Calculated properties

Q: What does HISS give for the $\mathrm{Li_{i}}$–$\mathrm{Zr_{Si}}$ complex in low quartz (SiO$_2$) (net magnetization 1 μB (q = 0), 0 μB (q = -1)) (remark: a lower electronic state was found; one vibration describes it poorly; such values missed their lab check)?
A: The Huang Rhys factor (charge 0, from the geometry of charge -1) is 65, the effective phonon energy (charge 0, along the 0/-1 configuration coordinate) is 58 meV, the Huang Rhys factor (charge -1, from the geometry of charge 0) is 58, the effective phonon energy (charge -1, along the 0/-1 configuration coordinate) is 41 meV and the emission width at 0 K (hole capture at charge -1) is 0.55 eV.

Q: What does DFT-HSE06 give for Al on B's site in h-BN in P63/mmc (net spin 0 μB at charge 0 and 1 μB at charge -1) (remark: one charge is never the lowest (negative U); one vibration describes it poorly; such values missed their lab check)?
A: The Huang Rhys factor (charge 0, from the geometry of charge -1) is 69, the effective phonon energy (charge 0, along the 0/-1 configuration coordinate) is 26 meV, the effective phonon energy (charge -1, along the 0/-1 configuration coordinate) is 24 meV and the emission width at 0 K (hole capture at charge -1) is 0.54 eV.

Q: What does DFT-HSE06 give for the $\mathrm{V_{N}}$–$\mathrm{B_{Si}}$ complex in β-Si$_3$N$_4$ (N site with 3 Si ligands, mean bond length 1.73 Å, net spin moment 1 μB when the charge is -1 and 0 μB when it is -2) (remark: one charge is never the lowest (negative U); the pair isn't bound at some charges; one vibration describes it poorly; such values missed their lab check)?
A: The Huang Rhys factor (charge -1, from the geometry of charge -2) is 42, the effective phonon energy (charge -1, along the -1/-2 configuration coordinate) is 42 meV, the Huang Rhys factor (charge -2, from the geometry of charge -1) is 33, the effective phonon energy (charge -2, along the -1/-2 configuration coordinate) is 50 meV and the emission width at 0 K (hole capture at charge -2) is 0.56 eV.

Task: estimate the DFT-HSE06 result for the $\mathrm{F_{i}}$–$\mathrm{V_{Ga}}$ complex in GaN (net magnetization 0 μB (q = -2), 1 μB (q = -3)) (remark: a lower electronic state was found; one charge is never the lowest (negative U); one vibration describes it poorly; such values missed their lab check).
Answer: Huang Rhys factor (charge -2, from the geometry of charge -3) 78, effective phonon energy (charge -2, along the -2/-3 configuration coordinate) 30 meV and effective phonon energy (charge -3, along the -2/-3 configuration coordinate) 31 meV

Task: estimate the DFT-HSE06 result for the $\mathrm{H_{i}}$–$\mathrm{V_{O}}$ complex in monoclinic HfO$_2$ in No. 14 (3-fold Hf-coordinated O site, mean distance 2.08 Å, total magnetic moment 1 μB for q = 0 and 0 μB for q = -1, metastable configuration for q = -1) (remark: one charge is never the lowest (negative U); one vibration describes it poorly; such values missed their lab check).
Answer: Huang Rhys factor (charge 0, from the geometry of charge -1) 37, effective phonon energy (charge 0, along the 0/-1 configuration coordinate) 42 meV, Huang Rhys factor (charge -1, from the geometry of charge 0) 20 and effective phonon energy (charge -1, along the 0/-1 configuration coordinate) 38 meV